r2SCAN+rVV10 run on α-diarsenic triselenide, P(i) finished: shortest P–Se bond length, q = +3 = 2.36 Å, shortest P–Se bond length, q = +1 = 2.25 Å, shortest P–Se bond length, q = 0 = 2.15 Å, shortest P–Se bond length, q = -1 = 2.20 Å, shortest P–As bond length, q = -3 = 2.31 Å
HSE run on cristobalite-like GeSe2 (space group I-42d), interstitial P finished: shortest P–Se bond length, q = +1 = 2.21 Å, shortest P–Se bond length, q = 0 = 2.15 Å, shortest P–Se bond length, q = -1 = 2.21 Å